Calculated properties

* oxidation by aqueous HO₂⁻ of the Ge–Ge bond in germanium modeled as a GeH₂(GeH₃)–GeH₃ cluster, extra explicit H2O: 6, etchant: 1 mol/L, mechanism: one-step oxidation: PBE0-D3(BJ)/SMD//B3LYP-D4 (remark: this method missed its lab check; ωB97M-V's barriers for Ge and SiGe are far above those from measured etch rates) Gibbs free energy barrier at 25 °C (largest rise from the reactants or any preceding minimum) 115.7 kJ/mol, log10 of the pseudo-first-order Eyring rate constant per bond in s⁻¹ at 25 °C and 1 mol/L etchant -7.5
* the aqueous cleavage of the Si-C bond of SiF3-C6H5 (a cluster model of a low-k film, as made or after a plasma) by F⁻, 3 further explicit waters, etchant at 1 mol/L, an alternative to the lowest path found, associative path: LC-ωPBE-D3(BJ)/SMD//B3LYP-D4 (remark: this method missed its lab check; rough, as a constrained structure stands in for a saddle) Gibbs free energy barrier at 25 °C (largest rise from the reactants or any preceding minimum) 123.1 kJ/mol
* the aqueous cleavage of the Si-O bond of SiF3-OSiH3 (a cluster model of SiO2) by H3PO4 with H3O⁺, 3 further explicit waters, etchant at 1 mol/L, its parts already together, associative path: ωB97M-V/C-PCM//B3LYP-D4 (remark: this method missed its lab check; rough, as its top isn't a saddle) Gibbs free energy barrier at 25 °C (largest rise from the reactants or any preceding minimum) 76.6 kJ/mol, log₁₀(k_TST/s⁻¹) per bond (25 °C, [preassociated etchant] = 1 M) -0.6
* Si–O bond cleavage in SiH(GeH₃)₂-OH (a cluster model of SiGe) by F⁻ in aqueous solution, with 3 extra explicit water molecules and 1 M etchant, via an associative route other than the lowest route identified: r2SCAN-D4/SMD//B3LYP-D4 (remark: this method missed its lab check; rough, as a constrained structure stands in for a saddle) Gibbs free energy barrier at 25 °C (largest rise from the reactants or any preceding minimum) 85.4 kJ/mol
* the aqueous cleavage of the Si-O bond of SiF2-O in the ring SiF2O(SiH2O) (a cluster model of strained SiO2) by HF with H3O⁺, 3 further explicit waters, etchant at 1 mol/L, its parts already together, an alternative to the lowest path found, associative path: ωB97M-V/C-PCM//B3LYP-D4 (remark: this method missed its lab check; rough, as a constrained structure stands in for a saddle) Gibbs free energy barrier at 25 °C (largest rise from the reactants or any preceding minimum) 36.8 kJ/mol
* aqueous cleavage of the Si-O bond of Si-OH at a corner of the cube Si8O12, whose other corners bear H (a cluster model of SiO2) by acid hydrolysis with H3O⁺, 3 added explicit waters, c(etchant) = 1 mol/L, along the associative path: LC-ωPBE-D3(BJ)/SMD//B3LYP-D4 (remark: this method missed its lab check; probably too high, as the hydronium must stay beside the bond) Gibbs free energy barrier at 25 °C (largest rise from the reactants or any preceding minimum) 92.5 kJ/mol, log10 of the pseudo-first-order Eyring rate constant per bond in s⁻¹ at 25 °C and 1 mol/L etchant -3.4
* the aqueous cleavage of the Ga-Sb bond of Ga(OH)2(H2O)-SbH2 (a cluster model of GaSb) by HBr, 3 further explicit waters, etchant at 1 mol/L, its parts already together, a path on which the metal first binds the new group: ωB97M-V/SMD//B3LYP-D4 (remark: this method missed its lab check; the metal has fewer neighbors than in many solids, so may react far more easily than its film; the metal may hold too few waters; ωB97M-V's barriers on metals are below measured ones) Gibbs free energy barrier at 25 °C (largest rise from the reactants or any preceding minimum) 107.1 kJ/mol, log₁₀(k_TST/s⁻¹) per bond (25 °C, [preassociated etchant] = 1 M) -6.0
* Sn-O bond breaking by H₃PO₄(aq) in SnO₂ modeled as a Sn(OH)₃-OSn(OH)₃ cluster, etchant at 1 mol/L, no additional explicit waters, path with prior binding of the new group to the metal: ωB97M-V/C-PCM//B3LYP-D4 (remark: this method missed its lab check; the metal has fewer neighbors than in many solids, so may react far more easily than its film; the metal may hold too few waters; ωB97M-V's barriers on metals are below measured ones; forms with a further bridge, which can be much lower, were left out) Gibbs free energy barrier at 25 °C (largest rise from the reactants or any preceding minimum) 67.3 kJ/mol, log10 of the pseudo-first-order Eyring rate constant per bond in s⁻¹ at 25 °C and 1 mol/L etchant 1.0
* aqueous cleavage of the Si-N bond of Si(OPO(OH)2)(OH)2-NHSiH3 (a cluster model of nitride in phosphoric acid) by HO2⁻ (keeping its O-O bond), with 3 extra explicit water molecules and 1 M etchant, via an associative route other than the lowest route identified: LC-ωPBE-D3(BJ)/SMD//B3LYP-D4 (remark: this method missed its lab check; ωB97M-V's Si-N barriers are far below those from measured etch rates) Gibbs free energy barrier at 25 °C (largest rise from the reactants or any preceding minimum) 64.2 kJ/mol
* Si–Ge oxidation by H₂O₂(aq) in SiGe modeled as the Si(GeH₃)(OH)₂-GeH₃ cluster, etchant 1 mol/L, concerted oxidation, no added explicit water molecules: ωB97M-V/C-PCM//B3LYP-D4 (remark: this method missed its lab check; ωB97M-V's barriers for Ge and SiGe are far above those from measured etch rates) Gibbs free energy barrier at 25 °C (largest rise from the reactants or any preceding minimum) 134.3 kJ/mol, log10 of the pseudo-first-order Eyring rate constant per bond in s⁻¹ at 25 °C and 1 mol/L etchant -10.7
* aqueous hydrolysis of the silicon–nitrogen bond by H2O in silicon nitride modeled as the Si(NH₂)₃-NH₂ cluster, microsolvated with 1 extra H2O, in neat H2O, associative (via adduct): ωB97M-V/C-PCM//B3LYP-D4 (remark: this method missed its lab check; ωB97M-V's Si-N barriers are far below those from measured etch rates) Gibbs free energy barrier at 25 °C (largest rise from the reactants or any preceding minimum) 95.3 kJ/mol, log10 of the Eyring rate constant per bond (s⁻¹) in pure water at 25 °C -3.9
* V–O bond cleavage in VO(OH)₂-OVO(OH)₂ (a cluster model of V₂O₅) by HF₂⁻ in aqueous solution, microsolvated by 3 extra waters, 1 mol/L etchant, metal binds the entering ligand first: ωB97M-V/SMD//B3LYP-D4 (remark: this method missed its lab check; the metal has fewer neighbors than in many solids, so may react far more easily than its film; the metal may hold too few waters; ωB97M-V's barriers on metals are below measured ones; forms with a further bridge, which can be much lower, were left out) Gibbs free energy barrier at 25 °C (largest rise from the reactants or any preceding minimum) 28.6 kJ/mol, log10 of the pseudo-first-order Eyring rate constant per bond in s⁻¹ at 25 °C and 1 mol/L etchant 7.8
* rupture of the Si–N linkage upon HF₂⁻ attack on Si(OH)₃–NHSiH₃ (a molecular model of silicon nitride) in aqueous media, no further explicit waters, etchant at 1 mol/L, associative path: r2SCAN-D4/SMD//B3LYP-D4 (remark: this method missed its lab check; with so few waters the barrier may be far off; ωB97M-V's Si-N barriers are far below those from measured etch rates) Gibbs free energy barrier at 25 °C (largest rise from the reactants or any preceding minimum) 41.3 kJ/mol, log10 of the pseudo-first-order Eyring rate constant per bond in s⁻¹ at 25 °C and 1 mol/L etchant 5.6
* aqueous oxidation of the Si-Si bond of Si(OH)3-SiH2BH3⁻ (a cluster model of boron-doped silicon) by H2O2, 3 extra explicit H2O, [etchant] = 1 M, multistep oxidation, not the lowest path found: PBE0-D3(BJ)/SMD//B3LYP-D4 (remark: this method missed its lab check) Gibbs free energy barrier at 25 °C (largest rise from the reactants or any preceding minimum) 108.9 kJ/mol
* the aqueous cleavage of the In-O bond of In(OH)2(H2O)-OIn(OH)2(H2O) (a cluster model of In2O3) by water, 3 further explicit waters, in pure water, hydrolysis: ωB97M-V/C-PCM//B3LYP-D4 (remark: this method missed its lab check; the metal has fewer neighbors than in many solids, so may react far more easily than its film; the metal may hold too few waters; ωB97M-V's barriers on metals are below measured ones; forms with a further bridge, which can be much lower, were left out) Gibbs free energy barrier at 25 °C (largest rise from the reactants or any preceding minimum) 32.8 kJ/mol, log10 of the Eyring rate constant per bond (s⁻¹) in pure water at 25 °C 7.0
* Mo–O bond cleavage in MoO₂(OH)-OMoO₂OH (a cluster model of MoO₃) by OH⁻ in aqueous solution, 1 M etchant, +3 explicit H2O, hydrolytic cleavage: DLPNO-CCSD(T)/CBS//B3LYP-D4 plus ωB97M-V/SMD solvation (remark: this method missed its lab check; the metal has fewer neighbors than in many solids, so may react far more easily than its film; the metal may hold too few waters; ωB97M-V's barriers on metals are below measured ones; forms with a further bridge, which can be much lower, were left out) Gibbs free energy barrier at 25 °C (largest rise from the reactants or any preceding minimum) 46.4 kJ/mol, log10 of the pseudo-first-order Eyring rate constant per bond in s⁻¹ at 25 °C and 1 mol/L etchant 4.7
* the aqueous cleavage of the Si-O bond of Si(OH)3-OH by HF2⁻, 4 further explicit waters, etchant at 1 mol/L, an alternative to the lowest path found, associative path: ωB97M-V/SMD//B3LYP-D4 (remark: this method missed its lab check) Gibbs free energy barrier at 25 °C (largest rise from the reactants or any preceding minimum) 57.3 kJ/mol
* Ge-Si bond breaking by HF(aq) in SiGe modeled as a GeH₂(SiH₃)-SiH₃ cluster, no added explicit water, 1 mol L⁻¹ etchant, direct reaction path bypassing any adduct: r2SCAN-D4/SMD//B3LYP-D4 (remark: this method missed its lab check; ωB97M-V's barriers for Ge and SiGe are far above those from measured etch rates) Gibbs free energy barrier at 25 °C (largest rise from the reactants or any preceding minimum) 185.2 kJ/mol, log10 of the pseudo-first-order Eyring rate constant per bond in s⁻¹ at 25 °C and 1 mol/L etchant -19.7
* Ti-O bond breaking by HF(aq) in TiO₂ modeled as a Ti(OH)₃-OTi(OH)₃ cluster, 1 extra explicit water, etchant concentration 1 mol dm⁻³, route on which the metal binds the new group first: LC-ωPBE-D3(BJ)/SMD//B3LYP-D4 (remark: this method missed its lab check; the metal has fewer neighbors than in many solids, so may react far more easily than its film; the metal may hold too few waters; ωB97M-V's barriers on metals are below measured ones; forms with a further bridge, which can be much lower, were left out) Gibbs free energy barrier at 25 °C (largest rise from the reactants or any preceding minimum) 49.0 kJ/mol, log10 of the pseudo-first-order Eyring rate constant per bond in s⁻¹ at 25 °C and 1 mol/L etchant 4.2
* the aqueous cleavage of the Si-O bond of SiF-O at a corner of the prism Si6O9, on the edge between its two triangles, whose other corners bear H (a cluster model of SiO2) by acid hydrolysis with H3O⁺, 3 further explicit waters, etchant at 1 mol/L, associative path: PBE0-D3(BJ)/SMD//B3LYP-D4 (remark: this method missed its lab check; a structure keeps a stray imaginary mode; probably too high, as the hydronium must stay beside the bond) Gibbs free energy barrier at 25 °C (largest rise from the reactants or any preceding minimum) 110.6 kJ/mol, log10 of the pseudo-first-order Eyring rate constant per bond in s⁻¹ at 25 °C and 1 mol/L etchant -6.6
* Sc-O bond breaking by H₃PO₄(aq) in Sc₂O₃ modeled as a Sc(OH)₂(H₂O)-OSc(OH)₂(H₂O) cluster, microsolvated by 3 extra waters, 1 mol/L etchant, metal binds the entering ligand first: PBE0-D3(BJ)/SMD//B3LYP-D4 (remark: this method missed its lab check; the metal has fewer neighbors than in many solids, so may react far more easily than its film; the metal may hold too few waters; ωB97M-V's barriers on metals are below measured ones; forms with a further bridge, which can be much lower, were left out) overall free-energy barrier ΔG‡ (25 °C, largest climb from the reactants or any earlier minimum, even an off-pathway one) 47.8 kJ/mol
* wet-chemical oxidation by aqueous AcOOH of the Si-C bond of Si(OH)F₂-CH₂SiH₃, a cluster representing SiC or SiCO, 3 extra explicit H2O, [etchant] = 1 M, multistep oxidation pathway: LC-ωPBE-D3(BJ)/SMD//B3LYP-D4 (remark: this method missed its lab check) Gibbs free energy barrier at 25 °C (largest rise from the reactants or any preceding minimum) 147.0 kJ/mol, log10 of the pseudo-first-order Eyring rate constant per bond in s⁻¹ at 25 °C and 1 mol/L etchant -13.0
* GeF₃-NHGe(OH)₃ + H2O reaction (aq, Ge–N cleavage, cluster model of oxidized Ge nitride surface), alt. to lowest path found, associative mechanism, pure H₂O, 3 additional explicit H₂O: LC-ωPBE-D3(BJ)/SMD//B3LYP-D4 (remark: this method missed its lab check; rough, as a constrained structure stands in for a saddle) Gibbs free energy barrier at 25 °C (largest rise from the reactants or any preceding minimum) 44.3 kJ/mol
* Si–Ge bond scission in aqueous SiH₃-GeH₃, a molecular model of SiGe, by H2O with the aid of H₃PO₄, 3 additional explicit water molecules, 1 M etchant, direct pathway without adduct formation: r2SCAN-D4/SMD//B3LYP-D4 (remark: this method missed its lab check; ωB97M-V's barriers for Ge and SiGe are far above those from measured etch rates) Gibbs free energy barrier at 25 °C (largest rise from the reactants or any preceding minimum) 115.5 kJ/mol, log10 of the pseudo-first-order Eyring rate constant per bond in s⁻¹ at 25 °C and 1 mol/L etchant -7.4